We ran ωB97X-D3(BJ) on the gas-phase protolysis InCp + CH3SH → In(CH3S) + CpH and found that its In-S distance (new bond in the first product) is 2.44 Å, its In-S Mayer bond order (new bond in the first product) is 0.99, its Hirshfeld charge on the In in the first product is 0.28 e, its H-C distance (new bond in the second product) is 1.11 Å and its H-C Mayer bond order (new bond in the second product) is 0.92.